Calculated properties

formula, space group, case, functional, remark, calculated band gap [eV]
TaVMo, -, "(100) film, about 8 Å thick (on the ordered crystal's own axes), with Cr for the outermost V", r2SCAN, doubtful, 0.0
ZnAg₂La₃, "P4/mmm, no. 123", -, HSE06, -, 0.0
SnAgYTe₃(010), "P2₁/m, no. 11", film 8.5 angstroms in thickness, HISS+SOC, -, 1.4
FrLuS2, P63/mmc, "(11-20) surface, 9.9 Å film", HSE06, -, 2.9
NiRb₂As₂, "Cmcm, no. 63", -, HSE06, -, 1.5
SnGa₂Cr₁₂, "I4/m, no. 87", -, PBEsol, -, 0.0
TaV2Ge6, C222, "(001) surface, 6.6 Å film", HSE06, -, 0.0
Ru3Co, P63/mmc, "(0001) surface, 6.2 Å film", r2SCAN, -, 0.0